First-principles data

Within HSE06, a W-on-Li substitution (WLi) in ferroelectric LiTaO<sub>3</sub> (R3c) (with the pure elements as reservoirs) (remark: a hybrid suits this metal reservoir poorly; not checked against measurements) is found to have a defect formation energy at the valence band maximum (q = +4) of -10.40 eV, a defect formation energy at the valence band maximum (q = +3) of -6.88 eV, a defect formation energy at the valence band maximum (q = +2) of -3.07 eV, a defect formation energy at the valence band maximum (q = +1) of 1.30 eV and a defect formation energy at the valence band maximum (q = -1) of 10.34 eV. the reaction AlH(N(CH3)2)2* → Al(N(CH3)2)2* + H* on Al-terminated θ-CuAl2(001) was studied in harmonic transition-state theory on r2SCAN+rVV10//rev-vdW-DF2 (remark: the same calculation in rev-vdW-DF2 missed its lab check on barriers), where its log10 of the forward rate coefficient in s⁻¹ at 200 °C equals 3.9, its log10 of the forward rate coefficient in s⁻¹ at 300 °C equals 5.7, its log10 of the forward rate coefficient in s⁻¹ at 400 °C equals 7.0, its log10 of the reverse rate constant in s⁻¹ at 300 °C, per site at unit coverages equals 10.5 and its log10 of the fraction of gas-phase collisions with the surface that lead to reaction at 300 °C equals 0.0. Within r2SCAN+rVV10, a surface Si atom (bonded to H and 3 Si; 0.3 Å below the adsorbate-free surface's top heavy atom) beside reacted SiH3(NiPr2) (split into C6H16NSi (on Si) and H (on Si)) on bare Si(100), with buckled dimers (p(2×2)) (coverage 0.85 per nm²) (remark: other products may be lower) is found to have an internuclear distance of the silicon-hydrogen bond of 1.50 Å, a length of the shortest silicon–silicon bond of 2.36 Å and a length of the longest silicon–silicon bond of 2.44 Å. Within r2SCAN with HSE06 band edges, a Sb-on-S substitution (SbS) in hawleyite (CdS) (remark: a charge may not be stable; an unsure finite-size correction; may be too deep; this method missed its lab check) is found to have an ε(5+/3+) − E<sub>v</sub> of 0.03 eV and an E<sub>c</sub> − ε(5+/3+) of 2.07 eV. Within HSE06 on r2SCAN geometries, an In atom (bonded to 5 O and 1 H; to 6 O without the defect; 2.07 Å from the defect) at an O vacancy holding one H (charge -1; as H on metal; the missing O was bonded to 3 In and 1 Zn; nearest metals Zn at 1.6 Å, In at 2.1 Å, In at 2.2 Å, In at 3.6 Å and In at 3.7 Å) in amorphous phase of In-Ga-Zn-O with 4:1:1 cation stoichiometry (remark: such values missed their lab check, which had only other elements; a learned potential made the glass; it may ionize in a larger cell; metals trap two of the electrons, and in HSE06 such forms are almost never as stable as charge +1; includes a lasting rearrangement of the glass) is found to have a ¹¹⁵In C_Q of -141 MHz. a pair of neutral K and Os atoms in vacuum (lowest electronic state found, relative to the separate atoms) was studied in scalar-relativistic PBE0 (remark: not checked against measurements), where its two-body interaction energy at 0.3 Å separation equals 8279.4 eV, its two-body interaction energy at 0.35 Å separation equals 5541.4 eV, its two-body interaction energy at 0.4 Å separation equals 3818.2 eV, its two-body interaction energy at 0.45 Å separation equals 2683.5 eV, its two-body interaction energy at 0.5 Å separation equals 1931.8 eV and its two-body interaction energy at 0.6 Å separation equals 1071.6 eV. substitutional Cl on the O site in amorphous In-Ga-O (In:Ga = 1:1) (at an O site originally bonded to Ga at 1.83 Å, In at 2.09 Å, In at 2.10 Å) was studied in DD-PBE0 (remark: a learned potential made the glass; not checked against measurements; one site in one model; the ion has left its site, so it's more like an interstitial near a neutral vacancy), where its E<sub>c</sub> − ε(1+/1-) equals -0.02 eV. Ta (Im-3m) (under a constant hydrostatic pressure of 8 GPa, in shear on (112) along [-1-11], other stresses relaxed, stress and strain counted from the hydrostatic state) was studied in r²SCAN (remark: not checked against measurements; approximate; only a few wavevectors were tested), where its ideal strength (true stress, limited by phonon instability) equals 6.80 GPa and its shear strain (engineering) at the first loss of stability equals 16.0 %.